Compound  Space group  Case  Theory  Shortest W–Sb separation, defect charge +1 [Å]  Distance of the W atom from the lattice site, charge +1 [Å]  Shortest W–Sb separation, defect charge 0 [Å]  Distance of the W atom from the lattice site, charge 0 [Å]  Shortest W–Sb separation, defect charge -1 [Å]  Distance of the W atom from the lattice site, charge -1 [Å]
ordered Ga₀.₅Al₀.₅Sb  P4̄m2  W substituting for Ga, alloy with an ordered atomic arrangement  DD-RSH-CAM  2.65  0.05  2.68  0.11  2.69  0.07